Calculated properties

Q: What does DFT (r2SCAN) give for nickel gallium sulfide (NiGa₂S₄) [C2]?
A: The electron effective mass for density of states calculations is 3.2 mₑ, the electron effective density of states (Nc) at 300 K is 1.5e+20 cm⁻³, the gap to the next-higher conduction band in the same spin channel is 0.11 eV, the hole mass is 0.73 mₑ, the hole DOS mass m_dh is 1.1 mₑ and the hole effective density of states (Nv) at 300 K is 2.7e+19 cm⁻³.

Task: estimate the r2SCAN+rVV10 result for Cs₈I₃Br₄ [C2/m].
Answer: electron effective mass for density of states calculations 0.75 mₑ, electron effective density of states (Nc) at 300 K 1.6e+19 cm⁻³, gap to the next-higher conduction band in the same spin channel 0.44 eV, hole mass 3.0 mₑ, hole DOS mass m_dh 4.4 mₑ and hole effective density of states (Nv) at 300 K 2.3e+20 cm⁻³

Task: estimate the DFT (r2SCAN) result for CrON [C2/m].
Answer: electron effective mass for density of states calculations 4.0 mₑ, electron effective density of states (Nc) at 300 K 2e+20 cm⁻³, gap to the next-higher conduction band in the same spin channel 0.23 eV, hole mass 0.66 mₑ, hole DOS mass m_dh 1.7 mₑ and hole effective density of states (Nv) at 300 K 5.7e+19 cm⁻³

Q: What does r2SCAN+rVV10 give for Ca5Sb2P [Pnma]?
A: The electron effective mass for density of states calculations is 1.1 mₑ, the electron effective density of states (Nc) at 300 K is 2.7e+19 cm⁻³, the gap to the next-higher conduction band in the same spin channel is 0.08 eV, the hole mass is 2.9 mₑ, the hole DOS mass m_dh is 6.0 mₑ and the hole effective density of states (Nv) at 300 K is 3.7e+20 cm⁻³.

Q: What does r2SCAN+rVV10 give for Rb₂CePuSe₄ (rubidium cerium plutonium selenide) [P2/m]?
A: The electron effective mass for density of states calculations is 7.5 mₑ, the electron effective density of states (Nc) at 300 K is 5.1e+20 cm⁻³, the gap to the next-higher conduction band in the same spin channel is 0.00 eV, the energy separation to the opposite-spin conduction band minimum is 0.90 eV, the hole DOS mass m_dh is 16 mₑ and the hole effective density of states (Nv) at 300 K is 1.6e+21 cm⁻³.

Q: What does r2SCAN+U give for CoV₃O₈ (cobalt vanadium oxide) [P1]?
A: The electron effective mass for density of states calculations is 3.9 mₑ, the electron effective density of states (Nc) at 300 K is 2e+20 cm⁻³, the gap to the next-higher conduction band in the same spin channel is 0.09 eV, the energy separation to the opposite-spin conduction band minimum is 0.22 eV, the hole mass is 4.9 mₑ and the hole DOS mass m_dh is 5.9 mₑ.

Task: estimate the DFT (r2SCAN) result for BaRh(SO4)2 [P-1].
Answer: electron effective mass for density of states calculations 14 mₑ, electron effective density of states (Nc) at 300 K 1.3e+21 cm⁻³, gap to the next-higher conduction band in the same spin channel 0.08 eV, hole mass 18 mₑ, hole DOS mass m_dh 11 mₑ and hole effective density of states (Nv) at 300 K 9e+20 cm⁻³

Q: What does r2SCAN+U give for EuCoF6 [P-1]?
A: The electron effective mass for density of states calculations is 18 mₑ, the electron effective density of states (Nc) at 300 K is 1.9e+21 cm⁻³, the gap to the next-higher conduction band in the same spin channel is 0.89 eV, the hole mass is 31 mₑ, the hole DOS mass m_dh is 17 mₑ and the hole effective density of states (Nv) at 300 K is 1.8e+21 cm⁻³.

Task: estimate the DFT (r2SCAN) result for RbTeF₆ [R3̄m].
Answer: electron effective mass for density of states calculations 3.8 mₑ, electron effective density of states (Nc) at 300 K 1.9e+20 cm⁻³, gap to the next-higher conduction band in the same spin channel 0.10 eV, hole mass 28 mₑ, hole DOS mass m_dh 13 mₑ and hole effective density of states (Nv) at 300 K 1.2e+21 cm⁻³